Task: estimate the r2SCAN result for triclinic ordered Hf0.5Zr0.5O2 (space group No. 2).
Answer: theoretical VBM–CBM gap 4.31 eV